PBEsol run on LiRhSe2 in R-3m (remark: without LO-TO splitting) finished: highest zone-center phonon frequency = 230 cm⁻¹
PET-OMAD-S (machine-learned potential) run on Nb3Mo3SiGe in R3 (remark: without LO-TO splitting) finished: highest zone-center phonon frequency = 297 cm⁻¹
PET-OMat-S (machine-learned potential) run on NiCu3InBi in P3m1 (remark: doubtful: it relaxed to a cell whose proportions differ from the given one's by over 8%; without LO-TO splitting) finished: highest zone-center phonon frequency = 203 cm⁻¹
PET-OMat-S (machine-learned potential) run on ordered Sn0.25Ge0.75 in P-4m2 (remark: without LO-TO splitting) finished: highest zone-center phonon frequency = 248 cm⁻¹
PET-OMat-S (machine-learned potential) run on Ca4NiPd3Zn2 in C2 (remark: without LO-TO splitting) finished: highest zone-center phonon frequency = 204 cm⁻¹
SevenNet-0 (machine-learned potential) run on B2CSe in I-42d (remark: without LO-TO splitting) finished: highest zone-center phonon frequency = 871 cm⁻¹
PBEsol run on Ga3AlPBi3 in Pmm2 (remark: without LO-TO splitting) finished: highest zone-center phonon frequency = 344 cm⁻¹
SevenNet-0 (machine-learned potential) run on AuNi2Sn3 in P63/mmc (remark: without LO-TO splitting) finished: highest zone-center phonon frequency = 200 cm⁻¹
PET-OMat-S (machine-learned potential) run on Pd6NiGa in P4/mmm (remark: without LO-TO splitting) finished: highest zone-center phonon frequency = 215 cm⁻¹
MACE-MPA-0 (machine-learned potential) run on SrPtCuGe2 in I-4m2 (remark: without LO-TO splitting) finished: highest zone-center phonon frequency = 176 cm⁻¹
PBEsol run on Ca2Ge4Se3S3 in P2/m (remark: without LO-TO splitting) finished: highest zone-center phonon frequency = 255 cm⁻¹
PET-OMat-S (machine-learned potential) run on Ru3CuAl4 in Pmmm (remark: without LO-TO splitting) finished: highest zone-center phonon frequency = 393 cm⁻¹
SevenNet-0 (machine-learned potential) run on Cu3TeO3F3 in R3 (remark: without LO-TO splitting) finished: highest zone-center phonon frequency = 496 cm⁻¹
r2SCAN run on Pb3Sn2Se2Te3 in C2/m (remark: without LO-TO splitting) finished: highest zone-center phonon frequency = 123 cm⁻¹
r2SCAN run on Pt3Cu2Al in Cmmm (remark: without LO-TO splitting) finished: highest zone-center phonon frequency = 327 cm⁻¹
PET-OMat-S (machine-learned potential) run on RbRhSe2 in R-3m (remark: without LO-TO splitting) finished: highest zone-center phonon frequency = 224 cm⁻¹